Within r2SCAN+rVV10, Pb6HfO8 (Fm-3m) is found to have an E_f of -1.6 eV/atom.
Within MACE-MPA-0 (machine-learned potential), monoclinic barium dititanate (C2) is found to have an E_f of -3.2 eV/atom.